Simulation summary

## layered h-GaN (constrained flat) with 41.7% Sc on the cation sublattice and the dopants restricted to every other c-plane, Ga28Sc20N48 cell at its equilibrium lattice parameters
HSE06 on r2SCAN+rVV10 geometries results
remark: not checked against measurements
energy above the wurtzite phase: 160.3 meV per formula unit

## vacancy-compensated layered hexagonal Al0.67Sc0.33N (buckling fixed at zero, 12.5 cation% Ca, 4.17% of N sites vacant), zero stress, one Al26Sc16Ca6N46 special quasirandom structure (SQS)
r2SCAN meta-GGA results
remark: not checked against measurements
energy above the wurtzite phase: 51.4 meV per formula unit

## vacancy-compensated Be-substituted B1-AlN (dopant cation fraction 6.25%, 2.08% of N sites empty), zero stress, one Al45Be3N47 special quasirandom structure (SQS)
DFT-LDA results
remark: the same calculation in r2SCAN+rVV10 missed its lab check
energy above the wurtzite phase: 177.9 meV per formula unit

## zinc blende Al0.75Sc0.25N with P on 8.33% of the anion sites, zero stress, one Al36Sc12P4N44 special quasirandom structure (SQS)
DFT-LDA results
remark: not checked against measurements
energy above the wurtzite phase: 109.5 meV per formula unit

## Ca/Zr co-doped rocksalt AlN with 12.5% Ca and 12.5% Zr on the cation sites, zero stress, one Al36Ca6Zr6N48 special quasirandom structure (SQS)
r2SCAN+rVV10 results
remark: this method missed its lab check
energy above the wurtzite phase: 253.2 meV per formula unit

## Ca/Si co-doped rocksalt AlN with 16.7% Ca and 16.7% Si on the cation sites, zero stress, one Al32Ca8Si8N48 special quasirandom structure (SQS)
r2SCAN meta-GGA results
remark: the same calculation in r2SCAN+rVV10 missed its lab check
energy above the wurtzite phase: 446.7 meV per formula unit

## B/Lu co-doped rocksalt AlN with 8.33% B and 8.33% Lu on the cation sites, zero stress, one Al40B4Lu4N48 special quasirandom structure (SQS)
r2SCAN+rVV10 results
remark: this method missed its lab check
energy above the wurtzite phase: 321.5 meV per formula unit

## zinc blende GaN with Ca on 4.17% of the cation sites and Ta on 2.08% of the cation sites, stress-free, one quasi-random Ga45Ca2TaN48 cell
HSE06 on r2SCAN+rVV10 geometries results
remark: not checked against measurements
energy above the wurtzite phase: 36.0 meV per formula unit

## sphalerite-type AlN with Zn and Si occupying 4.17% and 4.17% of the cation sublattice, respectively, zero stress, one Al44Zn2Si2N48 special quasirandom structure (SQS)
r2SCAN meta-GGA results
remark: not checked against measurements
energy above the wurtzite phase: 50.3 meV per formula unit

## rock salt AlN with B on 16.7% of the cation sites, stress-free, one quasi-random Al40B8N48 cell
DFT-LDA results
remark: the same calculation in r2SCAN+rVV10 missed its lab check
energy above the wurtzite phase: 319.9 meV per formula unit

## ZB Al0.75Sc0.25N:Mg (Mg on 6.25% of cation sites, compensating V_N on 2.08% of N sites), zero stress, one Al33Sc12Mg3N47 special quasirandom structure (SQS)
DFT (PBEsol) results
remark: not checked against measurements
energy above the wurtzite phase: 113.3 meV per formula unit

## rock salt AlN with Er on 50% of the cation sites, stress-free, one quasi-random Al24Er24N48 cell
r2SCAN meta-GGA results
remark: the same calculation in r2SCAN+rVV10 missed its lab check
energy above the wurtzite phase: 233.8 meV per formula unit

## rock salt GaN with Zr on 12.5% of the cation sites and compensating vacancies on 4.17% of the cation sites, stress-free, one quasi-random Ga40Zr6N48 cell
DFT-LDA results
remark: the same calculation in r2SCAN+rVV10 missed its lab check
energy above the wurtzite phase: 556.3 meV per formula unit

## layered hexagonal (held flat) Al0.67Sc0.33N with P on 8.33% of the anion sites, zero stress, one Al32Sc16P4N44 special quasirandom structure (SQS)
DFT (PBEsol) results
remark: not checked against measurements
energy above the wurtzite phase: 146.5 meV per formula unit

## layered hexagonal (held flat) GaN with Hf on 6.25% of the cation sites and compensating vacancies on 2.08% of the cation sites, stress-free, one quasi-random Ga44Hf3N48 cell
r2SCAN meta-GGA results
remark: not checked against measurements
energy above the wurtzite phase: 387.3 meV per formula unit

## rocksalt Al0.75Sc0.25N co-doped with 8.33% Zn on the cation sublattice and 8.33% O on the anion sublattice, zero stress, one Al32Sc12Zn4N44O4 special quasirandom structure (SQS)
r2SCAN meta-GGA results
remark: the same calculation in r2SCAN+rVV10 missed its lab check
energy above the wurtzite phase: 224.1 meV per formula unit